DFT results

According to DFT (r2SCAN), cubic CsSbN₂ in Fd3̄m has an electron effective mass m* of 0.13 m_e.